Calculated properties

TaTi2O6 in P312
functional: DFT (PBEsol)
net magnetic moment μ: 0.08 μB per atom

YTiTa2O8 in I-4
functional: DFT (r2SCAN)
net magnetic moment μ: 0.08 μB per atom

CrAsS2 in C2/m, on the lattice of CrSbS2
functional: DFT (PBEsol)
remark: doubtful: it relaxed to a cell whose proportions differ from the given one's by over 8%
net magnetic moment μ: 0.00 μB per atom

RuCo3Pt2Ni2 in P-4m2, at 4 GPa
functional: DFT (r2SCAN)
net magnetic moment μ: 1.27 μB per atom

Mo2V2STe7 in P3m1, +0.5% uniaxial strain along [0001]
functional: HSE06+D3(BJ)
net magnetic moment μ: 0.18 μB per atom

Rh3Cu2Ag2 in Cmcm
functional: r2SCAN+D3(BJ)-ATM
net magnetic moment μ: 0.07 μB per atom

MnTiVO4 in Cm
functional: v2-sregTM
net magnetic moment μ: 0.38 μB per atom

PuGa in I4/mmm, +0.75% uniaxial strain along [110]
functional: DFT (PBEsol)
net magnetic moment μ: 2.69 μB per atom

NiCO5 in P1, spins up-up-down-down
functional: DFT-LDA
net magnetic moment μ: 0.00 μB per atom

Y2TiFe3Ge4 in C222, on the lattice of Y2MnFe3Ge4
functional: vdW-DF2
net magnetic moment μ: 0.26 μB per atom

LiLa2RuO6 in C2/m
functional: DFT (PBEsol)
net magnetic moment μ: 0.30 μB per atom

TiCoCu in I4mm
functional: TM
net magnetic moment μ: 0.20 μB per atom

CsMnC3N3 in Fm-3m, -0.75% uniaxial strain along [111]
functional: WC
net magnetic moment μ: 0.12 μB per atom

CuAgBiF8 in Cm, -2.25% uniaxial strain along [100]
functional: v2-sregTM
net magnetic moment μ: 0.09 μB per atom

Fe5Sn in P-3m1
functional: DFT (PBEsol)
net magnetic moment μ: 1.86 μB per atom

ZrRuCo4 in F-43m, -1% biaxial strain in the (001) plane
functional: BEEF-vdW
net magnetic moment μ: 1.07 μB per atom